DFT results

| Crystal | Space group | Case | Functional | Remark | Result |
|---|---|---|---|---|---|
| Ta2Sn3Se10 | P-1, triclinic | point defect In_Sn (site 1 of 2), 1 of 6 replaced | HSE06+D3(BJ) | - | density of states within about 0.4 eV of the Fermi level 0.177 states/eV per atom |
| NiAs-type SnCu | P63/mmc | As substituting for Cu, 25% As | WC | - | density of states within about 0.4 eV of the Fermi level 0.408 states/eV per atom |
| SrMg2Sn2 | Cmme, orthorhombic | - | optB88-vdW | - | density of states within about 0.4 eV of the Fermi level 0.193 states/eV per atom |
| Ru2B3 | P63/mmc, hexagonal | point defect Ge_Ru, 1 of 16 replaced | r2SCAN+D3(BJ) | - | density of states within about 0.4 eV of the Fermi level 0.238 states/eV per atom |
| Hf2V3Pt | R-3m, rhombohedral | point defect Pt_Hf^×, 24-atom supercell | PBEsol | - | density of states within about 0.4 eV of the Fermi level 1.044 states/eV per atom |
| Mg4Pd9AuP4 | Cm, monoclinic | long dopant–dopant distance | optPBE-vdW | - | density of states within about 0.4 eV of the Fermi level 0.256 states/eV per atom |
| ScCuGe | P-62m, hexagonal | point defect In_Ge (next to 6 Cu and 3 Sc), 5.56% In substitution | vdW-DF3-opt2 | - | density of states within about 0.4 eV of the Fermi level 0.264 states/eV per atom |
| Au8CuGe2 | C2/m, monoclinic | point defect N_i^×, 33-atom supercell | r2SCAN | - | density of states within about 0.4 eV of the Fermi level 0.292 states/eV per atom |
| La3BiO | R-3m | - | r2SCAN | - | density of states within about 0.4 eV of the Fermi level 1.036 states/eV per atom |
| Ta3NbV2N3 | P1, triclinic | - | rev-vdW-DF2 | - | density of states within about 0.4 eV of the Fermi level 0.511 states/eV per atom; energy of mixing from TaNbN and TaVN in the Cm structure 14.49 meV/atom |
| Y6FeIn2 | P-62m, hexagonal | point defect In_Y^× (14-fold site), 27-atom supercell | r2SCAN | - | density of states within about 0.4 eV of the Fermi level 0.859 states/eV per atom; spin polarisation near the Fermi level 12.88 %; net spin moment of the cell 2.985 μB; largest spin moment on one atom 2.260 μB |
| La5Zn3 | P4/mmm, tetragonal | point defect Zn_i^×, 32-atom supercell | HSEsol | - | density of states within about 0.4 eV of the Fermi level 0.794 states/eV per atom |
| Al6NAsSb4 | C2 | neutral Sb vacancy (site 1 of 4), 36-atom cell | PBEsol | - | density of states within about 0.4 eV of the Fermi level 0.227 states/eV per atom |
| Ag11CuSn3Sb | Pmm2, orthorhombic | - | rev-vdW-DF2 | - | density of states within about 0.4 eV of the Fermi level 0.268 states/eV per atom |
| Ba4Sr5Ir | I4/mmm, tetragonal | point defect Sr_i^×, 30-atom supercell | HSE06 | - | density of states within about 0.4 eV of the Fermi level 0.909 states/eV per atom |
| TaCuGa2 | P4/mmm, tetragonal | point defect Nb_Ta, 1 of 8 replaced | r2SCAN | - | density of states within about 0.4 eV of the Fermi level 0.208 states/eV per atom |
| In7Sn2 | P-31m, trigonal | - | LDA | - | density of states within about 0.4 eV of the Fermi level 0.494 states/eV per atom |
| SrMg2Sn4 | P-1, triclinic | point defect Ge_Sn (site 4 of 4), 1 of 16 replaced | HSEsol | - | density of states within about 0.4 eV of the Fermi level 0.302 states/eV per atom |
| V9Se8 | P1 | Bi substituting for Se (site 2 of 8), 1 in 16 | r2SCAN+SOC | - | density of states within about 0.4 eV of the Fermi level 0.631 states/eV per atom |
| MgTiCu4 | P4/mmm, tetragonal | point defect Ti_Mg^×, 24-atom supercell | MS1 | - | density of states within about 0.4 eV of the Fermi level 0.476 states/eV per atom; spin polarisation near the Fermi level 11.77 %; largest spin moment on one atom 0.451 μB |
| ScPt4Au | F-43m, cubic | - | LDA | - | density of states within about 0.4 eV of the Fermi level 0.587 states/eV per atom |
| TiPd2 | I4/mmm, tetragonal | point defect Lu_Pd, 1 of 18 replaced | HISS | - | density of states within about 0.4 eV of the Fermi level 0.324 states/eV per atom |
| TaNbMoRh | F-43m | - | r2SCAN | - | density of states within about 0.4 eV of the Fermi level 0.858 states/eV per atom |
| Ru2Ni3Si5 | Cmmm, orthorhombic | - | LDA | - | density of states within about 0.4 eV of the Fermi level 0.360 states/eV per atom |
| HfRu2FeC | P4/mmm, tetragonal | point defect V_Hf^×, 30-atom supercell | HISS | - | density of states within about 0.4 eV of the Fermi level 0.232 states/eV per atom; spin polarisation near the Fermi level -37.08 %; net spin moment of the cell 16.56 μB; largest spin moment on one atom 2.602 μB |
| 1T-NbS2 | - | point defect Se_S, 12.5% Se substitution | GFN1-xTB (tight binding) | doubtful: it relaxed to a cell whose proportions differ from the given one's by over 8% | density of states within about 0.4 eV of the Fermi level 0.994 states/eV per atom |
| TaNbW2S8 | P3m1 | - | r2SCAN | - | density of states within about 0.4 eV of the Fermi level 0.336 states/eV per atom |
| Y2PdGa2 | C2/m, monoclinic | point defect Zn_Ga (4-fold site), 12.5% Zn substitution | SOGGA11 | - | density of states within about 0.4 eV of the Fermi level 0.689 states/eV per atom |
| MgIrZn2O6 | R3, rhombohedral | - | r2SCAN+rVV10+SOC | - | density of states within about 0.4 eV of the Fermi level 0.440 states/eV per atom |
| MgZrCo2 | Fm-3m, cubic | - | PBEsol | - | density of states within about 0.4 eV of the Fermi level 0.564 states/eV per atom |
| BaNb4O6 | Cmmm | Sb substituting for Nb (5-fold site), 1 in 12 | r2SCAN | - | density of states within about 0.4 eV of the Fermi level 0.242 states/eV per atom |
| La3Pd2Ag | R-3c | - | r2SCAN+D3(BJ)-ATM | - | density of states within about 0.4 eV of the Fermi level 0.858 states/eV per atom |